Simulation summary

We ran HSE06 on Mn2FeB2 [P4/mbm] and found that its net moment is 1.46 μB/atom.
When the (10-10) surface of Co2Pd [P-62m] (7.8 Å film) is calculated with r2SCAN, the work function is 4.45 eV.
When a (11-20) slab of rhombohedral Sc<sub>2</sub>SbTe [R3m, #160] (8.1 Å film) is calculated with PET-OMat-S (machine-learned potential), the surface energy is 0.73 J/m2.
We ran r2SCAN on substitutional Au in rhombohedral Sb (1 in 32) and found that its density of states within about 0.4 eV of the Fermi level is 0.270 states/eV per atom.
We ran HSE06 on a neutral Se-on-Te antisite (next to 3 Ge) in Sn2Ge3Se2Te3 [R3m] (40-atom cell) and found that its calculated widest gap near the Fermi level is 0.409 eV and its calculated gap between filled and empty levels is 0.409 eV.
We ran PBEsol on hexagonal YPdCd [P-62m, #189] and found that its volume is 20.9 Å³/atom.
When a neutral Ga monovacancy (site 2 of 3) in monoclinic Ga<sub>3</sub>Al<sub>2</sub>N<sub>2</sub>P<sub>3</sub> [Cm, #8] (30-atom cell) is calculated with r²SCAN+rVV10 (remark: doubtful: the moment doesn't fit the electron count, so bands are partly filled on this k-mesh), the net spin moment of the cell is 1.148 μB and the largest spin moment on one atom is 0.275 μB.
We ran r2SCAN on tetragonal CoNiCu [P4mm, #99] and found that its transverse speed of sound in a polycrystal is 2.324 km/s and its elastic Debye temperature is 351.9 K.